formula  symmetry  case  functional  remark  result
SiC  P63mc  6H polytype, in tension along [2-1-10], other stresses relaxed  r²SCAN  on a k-mesh that may miss the band edges  calculated band-gap energy at 0% tensile elongation 2.40 eV; calculated band-gap energy at 1% tensile elongation 2.29 eV; calculated band-gap energy at 2.5% tensile elongation 2.13 eV; calculated band-gap energy at 5% tensile elongation 1.78 eV; calculated band-gap energy at 7.5% tensile elongation 1.39 eV; calculated band-gap energy at 10% tensile elongation 1.02 eV
trigonal lanthana (La2O3)  P-3m1, #164  A-type structure, in tension along [2-1-10], other stresses relaxed  HSE06 on r²SCAN geometries  past the first instability in r2SCAN; on a coarse k-mesh that may miss the band edges  band gap at the r2SCAN maximum stress 4.57 eV
cubic boron arsenide (BAs)  F-43m, #216  in tension along [211], other stresses relaxed  HSE06 on r²SCAN geometries  on a coarse k-mesh that may miss the band edges  band gap at the r2SCAN maximum stress 0.88 eV
cubic aluminum arsenide (AlAs)  F-43m, #216  in biaxial tension in (100), equal strains in the plane, free along its normal  HSE06 on r²SCAN geometries  on a coarse k-mesh that may miss the band edges  band gap at the r2SCAN maximum stress 0.00 eV
ZnO  P63mc  wurtzite structure, in biaxial tension in (0001), equal strains in the plane, free along its normal  r²SCAN  on a k-mesh that may miss the band edges  calculated band-gap energy under 6% equibiaxial strain 1.27 eV; calculated band-gap energy under 6.5% equibiaxial strain 1.30 eV; calculated band-gap energy under 7% equibiaxial strain 1.34 eV; calculated band-gap energy under 8% equibiaxial strain 1.26 eV
Si  Fd-3m  cleavage through a sheet of P on Si sites in the (111) plane, 7.8 P per nm² or 1 per primitive cell of the plane, neutral cell, cut between atomic planes 2.36 Å apart  r²SCAN  on a k-mesh that may miss the band edges  calculated band gap at a rigid opening of 2.2 Å 0.16 eV
hexagonal tungsten disulphide (WS2)  P63/mmc, #194  2H polytype, in tension along [2-1-10], other stresses relaxed  r²SCAN+rVV10  the structure may change to another form before the highest stress; on a k-mesh that may miss the band edges  calculated band-gap energy at 17.2% tensile elongation 0.00 eV; calculated band-gap energy at 17.5% tensile elongation 0.00 eV; calculated band-gap energy at 17.8% tensile elongation 0.00 eV; calculated band-gap energy at 18.1% tensile elongation 0.00 eV; calculated band-gap energy at 18.8% tensile elongation 0.00 eV; calculated band-gap energy at 19.4% tensile elongation 0.00 eV
Ni2Al3  P-3m1  free-standing 0.59 nm diameter [0001] nanowire, 10 atoms per repeat, as Al6Ni4  r²SCAN  -  calculated band gap 0.08 eV
cubic quicklime (CaO)  Fm-3m, #225  in shear on (001) along [110], other stresses relaxed  HSE06 on r²SCAN geometries  on a coarse k-mesh that may miss the band edges  band gap at the r2SCAN maximum stress 4.66 eV
trigonal silicon dioxide (SiO2)  P3121, #152  (11-20) cleavage, α-quartz structure, a corrugated cut whose sides interlock by 1.05 Å, with O outermost on both sides  r²SCAN  on a k-mesh that may miss the band edges  calculated band gap at a rigid opening of 1.05 Å 2.41 eV; calculated band gap at a rigid opening of 1.4 Å 1.18 eV; calculated band gap at a rigid opening of 1.9 Å 0.22 eV; calculated band gap at a rigid opening of 2.6 Å 0.42 eV; calculated band gap at a rigid opening of 3.6 Å 0.17 eV
trigonal zirconium(IV) sulfide (ZrS2)  P-3m1, #164  1T polytype, in shear on (0001) along [-1100], other stresses relaxed  r²SCAN+rVV10  the indices depend on the axes' setting, which may be turned 180° about c from the usual one; on a k-mesh that may miss the band edges  calculated E_g at 0% strain in shear 1.17 eV; calculated E_g at 1.4% strain in shear 1.15 eV; calculated E_g at 3.5% strain in shear 1.14 eV; calculated E_g at 7% strain in shear 1.13 eV; calculated E_g at 10.5% strain in shear 1.16 eV; calculated E_g at 12.2% strain in shear 1.17 eV
cubic germanium (Ge)  Fd-3m, #227  (100) cleavage, cut between atomic planes 1.42 Å apart  r²SCAN  on a k-mesh that may miss the band edges  calculated band gap at a rigid opening of 1.4 Å 0.00 eV; calculated band gap at a rigid opening of 1.9 Å 0.00 eV; calculated band gap at a rigid opening of 2.6 Å 0.00 eV; calculated band gap at a rigid opening of 3.6 Å 0.00 eV